[HSE06+D3(BJ)//r²SCAN+rVV10] a 4-atom Sn cluster on monolayer h-BN, unreacted with the surface (remark: the same calculation in r2SCAN+rVV10 missed its lab check): energy difference between heaped or upright and flat-lying structures (former minus latter) = 0.50 eV
[r²SCAN+rVV10] Fe_3 cluster on low-cristobalite SiO₂(101) with 4.9 single silanol groups per square nanometre, lowest-energy isomer identified, without surface reaction (remark: this method missed its lab check; rests on an intact structure that is metastable against reacting with the surface): −E_form per atom of the adsorbed cluster, relative to isolated adatoms (positive = stable) = 1.07 eV, energy per atom relative to the bulk metal = 3.00 eV, cohesive energy per atom of the adsorbed cluster, including its bonding to the surface, vs. free atoms (positive = bound) = 1.89 eV